First-principles data

The (100) facet of BaTiNiAs2 (barium titanium nickel arsenide) in I-4m2 (12.0 Å thick layer) was studied in PET-OMat-S (machine-learned potential), where its surface energy σ equals 1.0 J m-2.

Within PBEsol, the (100) facet of MoNiSi (molybdenum nickel silicide) in Pnma (11.9 Å thick layer) is found to have a surface energy σ of 3.2 J m-2.

The (001) surface of YRuO4 in P21/c (3.6 Å film) was studied in HSE06 (remark: doubtful: it includes the strain energy of another functional's geometry), where its surface energy σ equals 0.8 J m-2.

Within r²SCAN, the (010) facet of MoAs2 (molybdenum arsenide) in C2/m (9.8 Å thick layer) is found to have a surface energy σ of 1.5 J m-2.

Within PET-OMat-S (machine-learned potential), the (100) surface of Mg2AuGaSe4 in I-42m (11.9 Å film) is found to have a surface energy σ of 0.4 J m-2.

intermetallic RuRh2Co(110) in P4/mmm (7.5 Å thick layer) was studied in PBEsol, where its surface energy σ equals 2.9 J m-2.

The (010) surface of TaPt5 in Cmmm (5.9 Å film) was studied in HSE06 (remark: doubtful: it includes the strain energy of another functional's geometry), where its surface energy σ equals 1.6 J m-2.

Within TM, Sb5Se8(001) in F-43m (17.5 Å thick layer) (remark: doubtful: it includes the strain energy of another functional's geometry) is found to have a surface energy σ of 0.2 J m-2.

In3GaP3Sb(010) in Amm2 (16.7 Å thick layer) was studied in r²SCAN, where its surface energy σ equals 0.7 J m-2.

intermetallic ScCo2(10-10) in P6_3/mmc (8.2 Å thick layer) was studied in HSE06 (remark: doubtful: it includes the strain energy of another functional's geometry), where its surface energy σ equals 1.6 J m-2.

The (110) surface of Y2SbTe in P4/mmm (9.2 Å film) was studied in HSE06 (remark: doubtful: it includes the strain energy of another functional's geometry), where its surface energy σ equals 0.5 J m-2.

Within HSE06, MnP-type PtGe(110) (6.2 Å thick layer) (remark: doubtful: it includes the strain energy of another functional's geometry) is found to have a surface energy σ of 1.3 J m-2.

Within PET-OMat-S (machine-learned potential), intermetallic SrTl(110) in Pm-3m (17.0 Å thick layer) is found to have a surface energy σ of 0.3 J m-2.

Within EAM (force field), intermetallic CoPd3Ni3(110) in Imm2 (10.6 Å thick layer) is found to have a surface energy σ of 1.6 J m-2.

intermetallic BaMg2Bi2(101) in I4/mmm (13.2 Å thick layer) was studied in PET-OMAD-S (machine-learned potential), where its surface energy σ equals 0.5 J m-2.

intermetallic V3WRu2(010) in Cmmm (12.7 Å thick layer) was studied in PET-OMat-S (machine-learned potential), where its surface energy σ equals 2.8 J m-2.

Within r2SCAN+D3(BJ), the (100) surface of ScGeTaO6 in P42nm (9.3 Å film) is found to have a surface energy σ of 1.4 J m-2.

Within HSE06, intermetallic Ba2PtCu(11-20) in R3m (8.9 Å thick layer) (remark: doubtful: it includes the strain energy of another functional's geometry) is found to have a surface energy σ of 0.5 J m-2.

intermetallic Fe3Co2Ni(110) in P4mm (3.5 Å thick layer) was studied in MEAM (force field), where its surface energy σ equals 2.1 J m-2.

Within PBEsol, the (11-20) facet of YCuP (yttrium copper phosphide) in P-6m2 (11.7 Å thick layer) is found to have a surface energy σ of 1.7 J m-2.

SrZnOTe(100) in Cmc2_1 (8.5 Å thick layer) was studied in MACE-MPA-0+D3(BJ) (machine-learned potential), where its surface energy σ equals 0.7 J m-2.

Within HSE06, ordered Hf0.5Ti1.5Mn(110) in P4/mmm (8.5 Å thick layer) (remark: doubtful: it includes the strain energy of another functional's geometry) is found to have a surface energy σ of 2.4 J m-2.

Within PBEsol, intermetallic Pt2Cu(001) in I4/mmm (22.3 Å thick layer) is found to have a surface energy σ of 2.2 J m-2.

intermetallic ScHfZn2(110) in P4/mmm (4.6 Å thick layer) was studied in PBEsol, where its surface energy σ equals 1.7 J m-2.

intermetallic SrMg2Ag2Sn2(10-10) in R-3m (6.8 Å thick layer) was studied in r²SCAN, where its surface energy σ equals 1.0 J m-2.

Within PBEsol, intermetallic SrAg4(100) in I4/mmm (8.6 Å thick layer) is found to have a surface energy σ of 0.8 J m-2.

Within HSE06, the (110) facet of BaCaZnAs2 (barium calcium zinc arsenide) in Cmc2_1 (4.2 Å thick layer) (remark: doubtful: it includes the strain energy of another functional's geometry) is found to have a surface energy σ of 0.7 J m-2.

Heusler NbNi2Sn(110) (10.8 Å thick layer) was studied in PBEsol, where its surface energy σ equals 1.5 J m-2.

intermetallic Hf5Ru4Co(101) in P4/mmm (6.3 Å thick layer) was studied in r2SCAN+rVV10, where its surface energy σ equals 3.1 J m-2.

Within SevenNet-0 (machine-learned potential), Cs2OsO2F4(010) in C2/m (12.6 Å thick layer) is found to have a surface energy σ of 0.3 J m-2.

Within r²SCAN, the (100) surface of SrAl2Te4 in I422 (12.3 Å film) is found to have a surface energy σ of 0.2 J m-2.

intermetallic CaCuZnAl(11-20) in R3m (8.5 Å thick layer) was studied in HSE06 (remark: doubtful: it includes the strain energy of another functional's geometry), where its surface energy σ equals 1.1 J m-2.